Computed values

r2SCAN run on amorphous In-Zn oxide (In:Zn = 1:5), Zn atom (bonded to 4 O; 3.23 Å from the defect) at an O vacancy holding one H (charge +1; as H on metal; the missing O was bonded to 4 Zn; nearest metals Zn at 1.9 Å, Zn at 1.9 Å, Zn at 2.1 Å, Zn at 2.6 Å and Zn at 3.2 Å) (remark: such values missed their lab check; a learned potential made the glass) finished: C_Q(⁶⁷Zn) = 17.1 MHz, electric field gradient asymmetry parameter = 0.73
RPBE ΔSCF on r2SCAN+rVV10 geometries run on clean (111) surface of palladium, Hf atom (bonded to 3 N and 5 C) of intact adsorbed HfCp(NMe2)3, coverage 0.95 per nm² (remark: not checked against measurements; less sure for a transition metal in a compound) finished: core-level Hf 4f7/2 binding-energy shift (relative to Hf bonded to 3 N and 5 C in gaseous HfCp(NMe2)3, after adding the adsorbate-free surface's work function) = 0.72 eV
HSE06 on r2SCAN geometries run on amorphous GaZnO_x (Ga/Zn = 1/5), O atom (bonded to 4 Zn; to 3 Zn without the defect; 3.62 Å from the defect) at interstitial H (charge -1; as a hydroxyl; nearest metals Zn at 2.4 Å, Zn at 2.6 Å, Zn at 2.7 Å, Zn at 2.7 Å and Zn at 2.7 Å) (remark: such values missed their lab check; a learned potential made the glass; metals trap two of the electrons, and in HSE06 such forms are almost never as stable as charge +1; includes a lasting rearrangement of the glass) finished: electric quadrupole coupling constant C_Q of the O-17 nucleus = 1.74 MHz
HSE06 run on HfZrO4 (Pc), Sc on Hf's site next to Ta on Hf's site, polar orthorhombic phase, Hf and Zr in alternate (001) planes, charge -1, spin 1/2, about C1 symmetry, nucleus: Ta with 7 O at 2.04 to 2.28 Å, part of the defect and with the most spin finished: Voronoi spin population of the atom = 0.692 electrons, net s-electron spin within the atom's projector augmented-wave sphere = 0.082 electrons, p contribution to the site's PAW-sphere spin magnetisation = 0.001 electrons, d-projected spin magnetization within the atom's PAW sphere = 0.689 electrons, f-orbital spin population in the atom's PAW sphere = 0.001 electrons
PBEsol on r2SCAN geometries run on non-crystalline SiO2 having 1.4 free OH groups per nm² of surface, one impact of a neutral 25 eV Ne atom, incident along the normal, on a line that passes 0.34 Å from O 0.6 Å below the top and 1.46 Å from Si 1.2 Å below the top, slab at 0 K (remark: not checked against measurements; one trajectory, not a mean; a learned potential made the glass) finished: post-impact energy of the relaxed slab and all species leaving it, kinetic energy excluded, with respect to the original slab and the isolated projectile = 1.72 eV
rev-vdW-DF2 run on Ta(NMe2)5 adsorbed on bare TiN(111), ending in Ti, coverage 0.68 per nm², intact (remark: the same calculation in r2SCAN+rVV10 missed its lab check; at best metastable, as a reacted form is lower in r2SCAN+rVV10) finished: adsorption energy (negative if bound) = -0.98 eV
r2SCAN run on amorphous Al2O3 with one added In atom, charge +2, Fermi level at mid-gap, mean over cells' lowest sites (remark: not checked against measurements; a learned potential made the glass) finished: solution energy relative to a free In atom = -0.12 eV
ωB97X-D3(BJ) run on homogeneous gas reaction in which Rh(CH2CHCH2)(CO)2 oxidatively adds HF to afford RhH(CH2CHCH2)F(CO)2 (remark: the path may end in a higher isomer of the product) finished: ΔrS(298 K, 1 bar) = -148.7 J/(mol K), ZPE contribution to the enthalpy of reaction = 7.4 kJ mol⁻¹
r2SCAN run on Ru-for-Al substitution at the Σ11 (113) symmetric [1-10] tilt GB in Al3Sc (L1_2), substituting on the most open Al site, one solute atom per 1.11 nm² (remark: not checked against measurements) finished: energy of the segregated solute minus that of the solute on a substitutional site in bulk Al3Sc = 0.08 eV
HSE06 on r2SCAN+rVV10 geometries run on layered hexagonal (held flat) Al0.75Sc0.25N with Mg on 8.33% of the cation sites and Hf on 8.33% of the cation sites, stress-free, one quasi-random Al28Sc12Hf4Mg4N48 cell (remark: this method missed its lab check) finished: theoretical band-gap energy (counting any defect levels) = 2.62 eV
HSE06 run on monoclinic arsenic selenide, vanadium atom occupying an arsenic lattice site, on the 4e site with 3 Se neighbours at a mean 2.42 Å finished: nearest-neighbour V–Se distance, charge state +1 = 2.32 Å, distance of the V atom from the lattice site, charge +1 = 0.50 Å, nearest-neighbour V–Se distance, charge state 0 = 2.37 Å, distance of the V atom from the lattice site, charge 0 = 0.17 Å, nearest-neighbour V–Se distance, charge state -1 = 2.54 Å, distance of the V atom from the lattice site, charge -1 = 0.35 Å
r2SCAN run on amorphous InGaO_x (In/Ga = 2/1), In atom (bonded to 5 O; 3.54 Å from the defect) at an O vacancy holding one H (charge +1; as H on metal; the missing O was bonded to 2 In and 1 Ga; nearest metals Ga at 1.9 Å, In at 2.1 Å, In at 2.2 Å, In at 3.4 Å and In at 3.6 Å) (remark: not checked against measurements; a learned potential made the glass; without the cell's charged background, about 0.2 eV higher per unit of positive charge; with the core hole its sign may differ) finished: In 1s XPS binding energy shift (initial-state approximation) referenced to the mean of all In sites in the defect-free film = 0.63 eV, initial-state ΔBE(In 1s) vs. the same atom without the defect = 0.06 eV
optB88-vdW//rev-vdW-DF2 run on adsorbed N2 on Rh(100) (remark: the same calculation in rev-vdW-DF2 missed its lab check) finished: adsorption energy E_ads (negative = bound) = -0.65 eV, E_f (vs. NH3(g), H2(g)) = 0.90 eV
ωB97M-V/SMD//B3LYP-D4 run on first intermediate in the aqueous cleavage of the Si-P bond of Si(OH)3-PH2 (a cluster model of phosphorus-doped silicon) by water, 3 further explicit waters, in pure water, associative path; at this point: adduct finished: Wiberg bond index of the Si–P bond to the leaving group = 0.87, intrinsic atomic orbital partial charge on the central silicon atom = 1.61 e, charge of the departing P atom in the intrinsic atomic orbital basis = -0.23 e
RPBE//r2SCAN+rVV10 run on clean monoclinic HfO2(-111) surface, ligand transfer O* + WOF4 → O-WOF3* + F*, which hands F to a top Hf atom (originally bonded to 6 O), 1.31 nm² cell (remark: not checked against measurements; a higher saddle may lie on the way; the saddle covers only part of the step; the saddle may be that of another motion) finished: Ea from the adsorbed state = 0.57 eV, apparent activation barrier relative to the separated reactants = -1.01 eV, activation energy of the reverse reaction = 0.02 eV
r2SCAN run on amorphous In-Ga oxide (In:Ga = 1:5), O atom (bonded to 3 Ga; 2.59 Å from the defect) at an O vacancy holding two H (charge +2; as one H on metal and a hydroxyl; the missing O was bonded to 1 In and 2 Ga; nearest metals Ga at 1.8 Å, Ga at 1.9 Å, In at 2.3 Å, Ga at 3.1 Å and Ga at 3.3 Å) (remark: not checked against measurements; a learned potential made the glass; without the cell's charged background, about 0.2 eV higher per unit of positive charge; with the core hole its sign may differ) finished: O 1s XPS binding energy shift (initial-state approximation) referenced to the mean of all O sites in the defect-free film = 0.39 eV, initial-state ΔBE(O 1s) vs. the same atom without the defect = 0.14 eV
r2SCAN+rVV10//rev-vdW-DF2 run on SiH2-elimination step cyclo[CH(SiH2)CHCHCHCH]* → (Cp)* + SiH2* on a Mo/Si-terminated tetragonal MoSi2(110) slab (remark: not checked against measurements) finished: reaction energy E_rxn, non-interacting separate adsorbates = 0.06 eV
RPBE run on S substituting for Cu at the Σ5 (310)[001] symmetric tilt grain boundary in θ-CuAl2, 1.1 solute atoms per nm² (remark: not checked against measurements; may include another fault beside the boundary) finished: energy of segregation from the same kind of site in bulk CuAl2 to the most stable site (negative if bound) = -0.66 eV
binary-encounter-Bethe (BEB) theory on G0W0 levels//ωB97X-D3(BJ) run on gaseous AsMe2(iPr), name: isopropyldimethylarsine (remark: not checked against measurements) finished: 10 eV total electron ionisation (EI) cross-section = 0.363 Å², 12 eV total electron ionisation (EI) cross-section = 1.19 Å², 15 eV total electron ionisation (EI) cross-section = 3.30 Å², 20 eV total electron ionisation (EI) cross-section = 8.01 Å², 30 eV total electron ionisation (EI) cross-section = 14.5 Å², 50 eV total electron ionisation (EI) cross-section = 19.3 Å²
PBE0-D3(BJ) on r2SCAN+rVV10 geometries run on vitreous Y2Si2O7, one Kr atom, at one cell's bottleneck, in a ring of 4 Y, 2 Si and 6 O atoms, centred 1.39 Å from the nearest atom of the undisturbed glass, closest contact Kr to O 2.71 Å (remark: not checked against measurements; a learned potential made the glass; bonds of the glass change; a lower path may be missing) finished: overall permeation barrier along the optimal minimum-energy path (MEP) through the glass, referenced to the isolated gas species = 4.55 eV, bottleneck energy of the easiest diffusion path through the glass, relative to the most stable site = 3.67 eV
ωB97M-V with measured sublimation enthalpies run on reaction Ir(EtCp)(chd)(g) + 1/12 CH3OH(g) → Ir(s) + 13/6 chd(g) + 1/12 CO(g), chd: 1,3-cyclohexadiene (remark: this method missed its lab check) finished: reaction enthalpy at 298 K = 0.43 eV
r2SCAN+rVV10 run on 1L-Ga2Te3 (α-In2Se3 type), in a form with one fourfold metal, as in the polar form, but sheared, on its own relaxed lattice (remark: not checked against measurements; the gap closes away from the polar form, so it's sensitive to the k-mesh; the polar form is unstable) finished: E − E_polar = -3.85 meV per 5-atom cell
RPBE-D3//r2SCAN+rVV10 run on BF3 adsorbed on bare AlN(10-10), coverage 1.08 per nm², reacted: split into BF2 (on Al and N) and F (on Al), 1 B-F bond opened (remark: not checked against measurements; other products may be lower) finished: reactive adsorption energy from the gas (negative if exothermic) = -3.10 eV
RPBE on rescaled r2SCAN geometries run on HfB2 (P6/mmm), H trapped at a vacancy of B, H next to 1 B (remark: not checked against measurements) finished: interstitial H–vacancy binding energy without zero-point correction (positive = attractive) = 1.88 eV, trapping energy of interstitial hydrogen at the vacancy (positive if trapping is favourable, including r2SCAN zero-point energy) = 1.96 eV
HSE06 run on α-Al2O3 (R-3c), Si on Al's site, net spin 0 μB at charge +1 and 1 μB at charge 0 (remark: one charge is never the lowest (negative U); such values missed their lab check) finished: lattice relaxation energy in charge state +1, starting from the relaxed structure of charge state 0 = 2.89 eV, HR factor, q = +1, starting at the q = 0 geometry = 44, effective phonon energy ħΩ in charge state +1, along the +1/0 configuration coordinate = 62 meV, effective phonon energy ħΩ in charge state 0, along the +1/0 configuration coordinate = 45 meV, PL band width W(0 K) for hole capture by the 0 state = 0.84 eV
r2SCAN on r2SCAN+rVV10 geometries run on clean (0001) surface of ruthenium, surface Ru atom (bonded to 9 Ru, and to N of the adsorbate; 0.2 Å above the adsorbate-free surface's top heavy atom) beside intact adsorbed Hf(NEt2)4, coverage 0.63 per nm² finished: Bader effective charge of ruthenium in the ground state = 0.02 e, net Bader charge of the core-ionized ruthenium atom, core-hole charge included = -0.24 e
LAK on r2SCAN geometries run on amorphous In-Zn oxide (In:Zn = 1:1), O atom (bonded to 3 In and 1 Zn; 3.11 Å from the defect) at an O vacancy with one H 2.2 Å away (charge -1; as H on metal; the missing O was bonded to 2 In and 1 Zn; the metals nearest to the vacant site are Zn at 1.7 Å, In at 1.7 Å, In at 1.9 Å, Zn at 3.1 Å and Zn at 3.5 Å) (remark: such values missed their lab check; a learned potential made the glass; it may ionize in a larger cell; metals trap two of the electrons, and in HSE06 such forms are almost never as stable as charge +1) finished: electric quadrupole coupling constant C_Q of the O-17 nucleus = -1.88 MHz
optB88-vdW//rev-vdW-DF2 run on splitting of chemisorbed CH3CH(CH2)CH3 into adsorbed CH3C(CH2)CH3 and a hydrogen adatom on Al-terminated Ni2Al3(10-11) (remark: the same calculation in rev-vdW-DF2 missed its lab check; the barrier may be too low, as DFT didn't follow the whole path) finished: reaction barrier measured from the adsorbed reactant = 0.88 eV
rev-vdW-DF2 run on adsorbed Al(CH3)2Cl on NiAl(110) (mixed Al/Ni termination, Cl precoverage 7.5 nm⁻²), 0.94 nm² cell (remark: this method missed its lab check on clean surfaces; the layer rearranges into a higher form than its reference, and a lower one may exist; an adsorbed state may be short-lived) finished: adsorption energy E_ads (negative = bound) = -0.24 eV, change in E_ads with respect to the pristine surface (positive = less strongly bound) = 0.92 eV
DD-r2SCAN run on β-silicon carbide, silicon interstitial, net spin 1 μB at charge +1 and 0 μB at charge 0 (remark: one charge is never the lowest (negative U); such barriers missed their lab check, and real ones can be far lower) finished: ΔEb for electron capture, q = +1 (classical, from potential energy curves along the configuration coordinate) = 0.39 eV, electron capture barrier from Marcus theory (initial charge state +1) = 0.26 eV, hole capture barrier from Marcus theory (initial charge state 0) = 1.53 eV
rev-vdW-DF2//r2SCAN+rVV10 run on pristine In0.5Ga0.5As(110) surface, etch step (*As)(*Cl)GaCl2 → the surface without it + GaCl3(g) (GaCl3 leaving; once the site has reacted with 3 Cl2), 1.46 nm² cell (remark: not checked against measurements; no saddle was found; the alloy is an ordered stand-in) finished: reaction barrier = 0.94 eV
r2SCAN on HSE06 geometries run on zircon (ZrSiO4), fluorine atom occupying an oxygen lattice site neighboring a fluorine atom occupying an oxygen lattice site, charge +1, spin 1/2, about C2 symmetry, nucleus: O with 1 Si at 1.63 Å and 2 Zr at 2.13 to 2.26 Å, 4.35 Å from the atom with the most spin, mean of 2 alike (remark: this charge is never the stable one; in a test radical the isotropic part was over 25% off the all-electron value) finished: ¹⁷O A_iso = -1.73 MHz, electron–nuclear dipolar coupling constant T for ¹⁷O (A∥ = A_iso + 2T) = -0.13 MHz